Simulation summary

PET-OMat-S (machine-learned potential) run on Sn2CdPbTe4 [No. 10], uniaxially strained by -2.4% along [001] (remark: without LO-TO splitting) finished: top optical phonon = 111 cm⁻¹
PET-OMAD-S+D3(BJ) (machine-learned potential) run on In2Cu2MgS5 [No. 8] (remark: without LO-TO splitting) finished: top optical phonon = 394 cm⁻¹